DFT results

| Crystal | System | Functional | Remark | ε(-3/-4) − E_VBM (monolayer WSe2) [eV] | ε(-3/-4) below the CBM of monolayer WSe2 [eV] | -3/-4 trap level above the valence band edge of amorphous HfO2 [eV] | Trap depth below the conduction band of amorphous HfO2, -3/-4 transition [eV] |
|---|---|---|---|---|---|---|---|
| W vacancy near the amorphous HfO2/monolayer WSe2 interface | 3.2 Å into the monolayer WSe2 from interface 1, at a site bonded to 6 Se | HSE06+D3(BJ) | one site in one model; a metastable level; the carrier is trapped on other atoms nearby; not converged with the cell's size; a broken-symmetry spin state; this method missed its lab check | 0.90 | 0.85 | 3.25 | 2.30 |